Calculated properties

With r2SCAN meta-GGA, we obtain for CoTeO4 (P21/c) an elongation of the equilibrium shape of 1.31, a flatness of the equilibrium shape of 1.015, a share of the equilibrium shape on its main form of face of 45 %, a mean surface energy of the equilibrium shape of 0.91 J/m², a formation energy of a 5 nm particle of -1.052 eV per atom and a sphericity of the equilibrium shape of 0.91. With r2SCAN meta-GGA, we obtain for La4S3I (P63/mmc) an elongation of the equilibrium shape of 1, a flatness of the equilibrium shape of 1.74, a share of the equilibrium shape on its main form of face of 50 %, a mean surface energy of the equilibrium shape of 0.63 J/m², a formation energy of a 5 nm particle of -1.985 eV per atom and a sphericity of the equilibrium shape of 0.87. With r2SCAN meta-GGA, we obtain for Hf6C (P-31m) (face: (0 0 1)) a surface energy of the lowest termination of (001) of 1.92 J/m² and a work function of the lowest termination of (001) of 4.44 eV. With r2SCAN meta-GGA, we obtain for W31Cd (Fm-3m) a net magnetic moment of 0.00 μB/atom. Calculations on Sr2MgZr3O9 (P4/mmm) (start: r²SCAN) with G₀W₀@r²SCAN yield a least direct gap by G0W0 from r2SCAN of 4.57 eV and an excess of the least direct gap over the band gap by G0W0 from r2SCAN of 0.44 eV. With a search for surface states (r²SCAN, from the crystal's gap and with no slab), we obtain for Cu2ZnSnTe3Se (Cm) (remark: with no slab calculated) a computed semilocal surface band gap of 0.00 eV. Calculations on Fe8HfSe15(011) (P1) with r2SCAN meta-GGA (remark: perhaps lowered by a distortion) yield a surface energy of 0.05 J/m2. With a fit to the RPA's screening (on r²SCAN's bands), we obtain for PbB2Se4 (I422) an inverse range of the screening of 1.21 Å⁻¹. Calculations on GdMgIn(11-20) (P-62m) with r²SCAN+rVV10 yield a surface energy of 1.23 J/m2. Calculations on CaLa2SnO6 (R-3) with r2SCAN meta-GGA yield a depth of the self-trapped hole's level of 2.01 eV and a hole self-trapping energy of 0.56 eV. With r2SCAN meta-GGA, we obtain for Cd16MnSi15N32 (P1) (remark: the magnetic order is undecided) a net magnetic moment of 0.05 μB/atom. Calculations on Li2BeSiO4 (Pc) with HSE06 hybrid DFT yield a formation energy of -2.73 eV/atom.